Computed values

PBEsol run on hcp Tc (P6₃/mmc), (10-10) face, 11.8 Å slab finished: mean distance to the nearest neighbour = 2.648 Å, distance between the film's outermost nuclei = 9.977 Å, shortest distance between two atoms = 2.611 Å